First-principles data

formula & symmetry & case & method & calculated band gap [eV] \\
\hline
AuSbBr4 & P2/m & at 1 GPa & GLLB-SC & 1.34 \\